With LDA, we obtain for a (061)-oriented surface of YPbSnGe (yttrium lead tin germanide) (Cmcm) (remark: perhaps lowered by a distortion) a surface energy of 0.7 J/m2.
With r²SCAN+rVV10, we obtain for MgSnP₂ (magnesium tin phosphide) (P4̄m2) a density of 3.45 g/cm³, an energy above competing phases of 18 meV/atom and a cohesive energy of 3.48 eV/atom.
Calculations on PdTe5 (P2/m) with r²SCAN+rVV10 yield a volume of 29 Å³/atom.
With HSE06, we obtain for Gd₂IrO₆ (gadolinium iridium oxide) (P2/c) a calculated least direct gap of 1.97 eV.